vdW-DF-cx run on C40 CrSi2, Bi(Cr), site fraction 1/9 finished: calculated HOMO-LUMO energy gap ΔEHL = 0.000 eV
r2SCAN run on triclinic La3Y6In9Bi2Te16 (P1, no. 1), mid pair finished: calculated HOMO-LUMO energy gap ΔEHL = 0.000 eV
LDA run on monoclinic Ta2NbSbO10 (Cm, no. 8), N(O) (site 2 of 8), with 10% nitrogen finished: calculated HOMO-LUMO energy gap ΔEHL = 0.383 eV
HSEsol run on HfFeZn4 (F-43m), Ta substituting for Hf, 1 in 4 (remark: doubtful: the moment doesn't fit the electron count, so bands are partly filled on this k-mesh) finished: calculated HOMO-LUMO energy gap ΔEHL = 0.000 eV, net μ_spin per cell = 7.75 μ_B, max. atomic spin moment ms = 3.050 μ_B
r2SCAN run on triclinic CaGe2O5, Ag(Ge) (site 3 of 3), site fraction 1/8 finished: calculated HOMO-LUMO energy gap ΔEHL = 0.621 eV
HSE06 run on trigonal InSb (P3m1, no. 156), Te(In), site fraction 1/18 (remark: doubtful) finished: calculated HOMO-LUMO energy gap ΔEHL = 0.111 eV, net μ_spin per cell = 1 μ_B
PBEsol run on monoclinic CdHg4Zn3Te8 (Cm, no. 8) finished: calculated HOMO-LUMO energy gap ΔEHL = 0.000 eV
r2SCAN+D3(BJ)-ATM run on rhombohedral W4MoS10 (R3m, no. 160), P(S) (site 5 of 10), site fraction 1/30 finished: calculated HOMO-LUMO energy gap ΔEHL = 0.000 eV
LDA run on trigonal Cd8SSe7 (P3m1, no. 156), In(Cd) (site 7 of 8), site fraction 1/24 finished: calculated HOMO-LUMO energy gap ΔEHL = 0.000 eV
HISS run on α-Cu3V2O8 (P-1), B substituting for Cu (5-fold site), 1 in 6 finished: calculated HOMO-LUMO energy gap ΔEHL = 2.187 eV, net μ_spin per cell = 4 μ_B, max. atomic spin moment ms = 0.803 μ_B
mBEEF run on W2Se3Te, S(Se) (site 1 of 3) in a sheet, with 8.33% sulfur finished: calculated HOMO-LUMO energy gap ΔEHL = 0.097 eV
LDA run on monoclinic Sb2AsS2 (C2/m, no. 12), Co(As), site fraction 1/6 finished: calculated HOMO-LUMO energy gap ΔEHL = 0.056 eV
HSE06 run on Y6RuI10 (P-1), neutral Ru-on-I antisite (site 2 of 5), 34-atom cell finished: calculated HOMO-LUMO energy gap ΔEHL = 0.459 eV, net μ_spin per cell = 3 μ_B, max. atomic spin moment ms = 0.177 μ_B
HSE06 run on trigonal Ga3Al3P5Sb (P3m1, no. 156), V(Ga)[0] (site 1 of 3), simulation box of 36 atoms finished: calculated HOMO-LUMO energy gap ΔEHL = 0.000 eV
HSE06 run on cotunnite-type MnF2, V(Mn)[0], simulation box of 24 atoms (remark: not the ground state) finished: calculated HOMO-LUMO energy gap ΔEHL = 1.754 eV, net μ_spin per cell = 33 μ_B, max. atomic spin moment ms = 4.665 μ_B
N12 run on hexagonal Cs2AgAuTe2 (P-6m2, no. 187), K(Cs), site fraction 1/8 finished: calculated HOMO-LUMO energy gap ΔEHL = 0.000 eV
r2SCAN+rVV10 run on hexagonal Hf2Co12Si7 (P-6, no. 174) finished: calculated HOMO-LUMO energy gap ΔEHL = 0.000 eV
LDA run on orthorhombic GeSi7 (Pmn2_1, no. 31), Si(i)[0], simulation box of 32 atoms finished: calculated HOMO-LUMO energy gap ΔEHL = 0.000 eV
r2SCAN0 run on tetragonal Ti2VO6 (P4_2/mnm, no. 136) finished: calculated HOMO-LUMO energy gap ΔEHL = 3.482 eV, max. atomic spin moment ms = 0.861 μ_B
r2SCAN+rVV10 run on orthorhombic ScCuHfSe4 (Imma, no. 74) finished: calculated HOMO-LUMO energy gap ΔEHL = 0.000 eV
SOGGA run on tetragonal RuAl2 (I4/mmm, no. 139), Pd(Al), with 25% palladium finished: calculated HOMO-LUMO energy gap ΔEHL = 0.000 eV
PBEsol+D3(BJ) run on Ga3BP4 (P-4m2), Hg substituting for Ga (site 2 of 2), 1 in 12 finished: calculated HOMO-LUMO energy gap ΔEHL = 0.000 eV
PBEsol run on chalcopyrite ZnSnN2 (I-42d), As substituting for N, 1 in 16 finished: calculated HOMO-LUMO energy gap ΔEHL = 0.000 eV
PBEsol run on LaBr2, S(Br) in a sheet, site fraction 1/24 finished: calculated HOMO-LUMO energy gap ΔEHL = 0.000 eV
DD-r2SCANH run on trigonal MgAgCl3 (P-31m, no. 162), Cu(Mg), site fraction 1/6 finished: calculated HOMO-LUMO energy gap ΔEHL = 4.073 eV, net μ_spin per cell = 1 μ_B, max. atomic spin moment ms = 0.732 μ_B
PBEsol run on rhombohedral Ga3AlN3P (R3m, no. 160) finished: calculated HOMO-LUMO energy gap ΔEHL = 0.195 eV
SOGGA run on GeAs2Te4 (R-3m) finished: calculated HOMO-LUMO energy gap ΔEHL = 0.195 eV
r2SCAN run on TiMo3Se4Te4 (P3m1), S substituting for Se (site 2 of 4), 1 in 12 finished: calculated HOMO-LUMO energy gap ΔEHL = 0.000 eV
HSE06 run on triclinic Sr2CrN3 (P-1, no. 2), La(Sr) (site 1 of 2), site fraction 1/12 finished: calculated HOMO-LUMO energy gap ΔEHL = 0.000 eV
LDA run on trigonal In3Ga3N5As (P3m1, no. 156), C(N) (site 2 of 5), site fraction 1/20 finished: calculated HOMO-LUMO energy gap ΔEHL = 0.000 eV
r2SCAN run on orthorhombic TlCdZrF7 (Cmcm, no. 63), Cu(Cd), site fraction 1/4 finished: calculated HOMO-LUMO energy gap ΔEHL = 1.340 eV
OFR2 run on tetragonal WMn2Si (P4/mmm, no. 123) finished: calculated HOMO-LUMO energy gap ΔEHL = 0.000 eV